{"formula": "H-covered InN(0001)-(2×2) surface with N adatoms", "case": "reaction Al(CH3)3(g) + H* → Al(CH3)2* + CH4(g) (exchange with a surface group; the molecule's C atom bonds to the surface group's H atom, and the rest of the molecule stays on the surface) at a surface N adatom, 1.30 nm² supercell", "xc": "r2SCAN+rVV10", "ΔZPE of the activation barrier (from an intermediate) [eV]": -0.14, "change in the transition-state energy on including ZPE, versus separated reactants [eV]": -0.06, "ZPE contribution to the adsorption energy of the precursor state before reaction [eV]": 0.08, "difference in zero-point energy between the separated products and the separated reactants (products minus reactants) [eV]": 0.02}
{"formula": "unpassivated (100) surface of silicon with p(2×2)-ordered asymmetric dimers", "case": "etch step CF3I(g) → CF3 (on 1 Si) + I (on 1 Si) (CF3I breaking its C-I bond), cell area 1.18 nm²", "xc": "r2SCAN+rVV10", "zero-point contribution to the activation barrier measured from the adsorbed reactant [eV]": -0.02, "transition-state ZPVE relative to that of the separated reactants [eV]": -0.02, "zero-point contribution to the adsorption energy of the reactant [eV]": 0.01, "zero-point vibrational energy (ZPVE) contribution to the reaction energy from isolated reactants to product [eV]": 0.02}
{"formula": "germanium (100)-(2×1) surface passivated with one OH and one H per dimer, OH groups in a line on one side of the dimer row", "case": "reaction O-H* + Ta(NMe2)5 → O-Ta(NMe2)4* + HNMe2 (first ligand exchange), 1.28 nm² supercell", "xc": "r2SCAN+rVV10", "ZPE contribution to the surface reaction barrier E_a, referenced to the adsorbed reactant [eV]": -0.06, "change in the transition-state energy on including ZPE, versus separated reactants [eV]": -0.03, "ZPE contribution to the adsorption energy of the precursor state before reaction [eV]": 0.03, "difference in zero-point energy between the separated products and the separated reactants (products minus reactants) [eV]": 0.02}
{"formula": "Si0.5Ge0.5(100) with Si–OH and Ge–H on every dimer, alternating between the two sides of the row", "case": "etch step (*GeH)(*Si)2Si(OH) + H2O(g) + H2O(g) → (*Si)2Si(OH)2 + *GeH2 + H2O(g) (H2O breaking the Si-Ge dimer bond, with a second H2O as the proton's relay), silicon atom with starting bonds of 1.66 Å to oxygen, 2.35 and 2.36 Å to silicon and 2.47 Å to germanium, losing the 2.47 Å bond, 1.22 nm² simulation cell", "xc": "r2SCAN+rVV10", "remark": "one random arrangement of the alloy", "zero-point contribution to the activation barrier measured from the adsorbed reactant [eV]": -0.06, "transition-state ZPVE relative to that of the separated reactants [eV]": 0.13, "ZPE correction to the coadsorption energy of both molecules before reaction [eV]": 0.19, "zero-point correction ΔE_ZPE to the energy of reaction from isolated reactants to isolated products [eV]": 0.00}
{"formula": "adsorbate-free amorphous Al2O3", "case": "etch step *AlF + HF(g) → *AlF-F + H (on 1 O) (HF splitting its H-F bond; once the site has reacted with 1 HF), at a site with one Al that starts bonded to F at 1.66, O at 1.71, O at 1.79 and O at 1.83 Å, 1.11 nm² cell", "xc": "r2SCAN+rVV10", "remark": "one patch of a glass that a learned potential made", "zero-point contribution to the activation barrier measured from the adsorbed reactant [eV]": -0.04, "transition-state ZPVE relative to that of the separated reactants [eV]": 0.03, "zero-point contribution to the adsorption energy of the reactant [eV]": 0.07, "zero-point vibrational energy (ZPVE) contribution to the reaction energy from isolated reactants to product [eV]": 0.13}
{"formula": "β-Si3N4(0001) (NH2: 6.0/nm², NH: 6.0/nm²)", "case": "reaction N-Ta(NtBu)(NEt2)2* + NH3 + NH3 → N-Ta(NtBu)(NH2)(NEt2)* + HNEt2 + NH3 (co-reactant's ligand exchange; following N-H* + Ta(NtBu)(NEt2)3 → N-Ta(NtBu)(NEt2)2* + HNEt2; the grafted Ta is bonded to one NH of the surface), cell area 1.50 nm²", "xc": "r2SCAN+rVV10", "zero-point vibrational energy (ZPVE) correction to the barrier from the adsorbed state [eV]": -0.07, "vibrational zero-point contribution to the saddle-point energy relative to the reactants at infinite separation [eV]": 0.05, "zero-point correction to the co-adsorption energy of both molecules before reaction [eV]": 0.12, "ΔZPVE from isolated reactants to isolated products [eV]": 0.06}
{"formula": "(101) surface of α-cristobalite SiO2 with 4.9 Q³ silanols per nm²", "case": "reaction Sn-O-H* + SiH3(NiPr2) → Sn-O-SiH3* + HNiPr2 (next cycle's ligand exchange; following O-H* + SnCl4 → O-SnCl3* + HCl and then O-SnCl3* + H2O → O-SnCl2(OH)* + HCl and then O-SnCl2(OH)* + H2O → O-SnCl(OH)2* + HCl and then O-SnCl(OH)2* + H2O → O-Sn(OH)3* + HCl; the grafted Sn is bonded to one O and one OH of the surface), cell area 1.63 nm²", "xc": "r2SCAN+rVV10", "remark": "the starting surface has a lower form", "zero-point vibrational energy (ZPVE) correction to the barrier from the adsorbed state [eV]": 0.03, "vibrational zero-point contribution to the saddle-point energy relative to the reactants at infinite separation [eV]": 0.05, "zero-point vibrational energy (ZPVE) correction to the adsorption energy prior to reaction [eV]": 0.02}
{"formula": "hydroxylated monoclinic HfO2(-111), with 2.3 terminal OH and 2.3 bridging OH per nm²", "case": "reaction O-H* + TiI4 → O-TiI3* + HI (first ligand exchange), cell area 1.31 nm²", "xc": "r2SCAN+rVV10", "zero-point correction to the activation barrier (from an intermediate) [eV]": -0.19, "vibrational zero-point contribution to the saddle-point energy relative to the reactants at infinite separation [eV]": -0.02, "zero-point vibrational energy (ZPVE) correction to the adsorption energy prior to reaction [eV]": -0.01, "ΔZPVE from isolated reactants to isolated products [eV]": -0.16}
{"formula": "otherwise H-covered 3C-SiC(001)-2×1", "case": "reaction AlCl3(g) → AlCl2* + Cl* (dissociative adsorption) at the two atoms of one dimer (bare Si and bare Si), 1.52 nm² cell", "xc": "r2SCAN+rVV10", "remark": "the saddle covers only a later part of the step", "ΔZPE‡ from the initial state of the path [eV]": 0.00, "change in the transition-state energy on including ZPE, versus separated reactants [eV]": 0.05}